Simulation summary

Task: estimate the PBEsol+SOC result for P_O (site 2 of 4) in monazite-type VLaO₄ (1/16 substitution).
Answer: total spin moment ms of the cell 0.992 μ_B, maximum site-projected spin moment 0.562 μ_B and largest magnitude of the atomic orbital moment μL 0.008 μ_B

Task: estimate the r2SCAN meta-GGA result for neutral Hᵢ in BiK₃As₆Se₁₂ [P-3, trigonal] (supercell size: 44 atoms).
Answer: total spin moment ms of the cell 1 μ_B and maximum site-projected spin moment 0.226 μ_B

Task: estimate the DFT (PBEsol) result for Al substituting for Fe in BaLa2FeS5 [I4/mcm] (1 in 4) (remark: doubtful: it relaxed to a cell whose proportions differ from the given one's by over 8%).
Answer: total spin moment ms of the cell 11 μ_B and maximum site-projected spin moment 2.962 μ_B

Q: What does MS-PBEl give for P_S (2-fold site) in PtGeS₂Se [C2/m, monoclinic] (x_P = 12.5%)?
A: The total spin moment ms of the cell is 1 μ_B and the maximum site-projected spin moment is 0.341 μ_B.

Task: estimate the r2SCAN meta-GGA result for As_Te in AuKTe₂ [P4/mbm, tetragonal] (1/16 substitution).
Answer: total spin moment ms of the cell 0.999 μ_B and maximum site-projected spin moment 0.356 μ_B

Q: What does rev-vdW-DF2 give for Cr_Ga in β-GaSe [P6₃/mmc, hexagonal] (1/16 substitution) (remark: doubtful)?
A: The total spin moment ms of the cell is 2.995 μ_B and the maximum site-projected spin moment is 2.942 μ_B.

Task: estimate the GAM result for neutral Hᵢ in CrRbCl₃ [C2/c, monoclinic] (supercell size: 40 atoms) (remark: not the ground state).
Answer: total spin moment ms of the cell 31 μ_B and maximum site-projected spin moment 3.792 μ_B

Q: What does N12 give for O_Br in hexagonal LaBr₃ (x_O = 16.7%)?
A: The total spin moment ms of the cell is 1 μ_B and the maximum site-projected spin moment is 0.384 μ_B.

Q: What does HSE06 hybrid DFT give for Zn_Ga in Ga₂MnSbO₈ [Cmmm, orthorhombic] (1/4 substitution)?
A: The total spin moment ms of the cell is 3 μ_B and the maximum site-projected spin moment is 2.919 μ_B.

Task: estimate the DFT (PBEsol) result for Mn_Zn in ordered Cd₀.₅Hg₀.₂₅Zn₀.₂₅Te [P-42m, tetragonal] (1/4 substitution).
Answer: total spin moment ms of the cell 5 μ_B and maximum site-projected spin moment 4.231 μ_B

Task: estimate the r2SCAN meta-GGA result for Ag_Mg in wolframite-type WMgO₄ [P2/c, monoclinic] (1/4 substitution).
Answer: total spin moment ms of the cell 1 μ_B and maximum site-projected spin moment 0.491 μ_B

Q: What does DFT-LDA give for S_N in Ba₄N₂FBr [R-3m, rhombohedral] (1/8 substitution) (remark: doubtful)?
A: The total spin moment ms of the cell is 0.000 μ_B and the maximum site-projected spin moment is 0.000 μ_B.

Q: What does r2SCAN+rVV10 give for neutral Va_Br (next to 3 V) in a sheet of CdV₂Br₆ (supercell size: 27 atoms) (remark: not the ground state)?
A: The total spin moment ms of the cell is 19 μ_B and the maximum site-projected spin moment is 2.824 μ_B.

Q: What does DFT-LDA give for Pt_Si in hexagonal CrSi₂ (1/18 substitution)?
A: The total spin moment ms of the cell is 0.000 μ_B and the maximum site-projected spin moment is 0.000 μ_B.

Q: What does SOGGA give for Sn_As (site 4 of 6) in Al₄InBAs₆ [P3m1, trigonal] (1/24 substitution) (remark: doubtful: the moment doesn't fit the electron count, so bands are partly filled on this k-mesh)?
A: The total spin moment ms of the cell is 0.784 μ_B and the maximum site-projected spin moment is 0.126 μ_B.

Task: estimate the r2SCAN meta-GGA result for neutral Vac_Ca in a sheet of CaSr₂I₆ (supercell size: 45 atoms).
Answer: total spin moment ms of the cell 2 μ_B and maximum site-projected spin moment 0.416 μ_B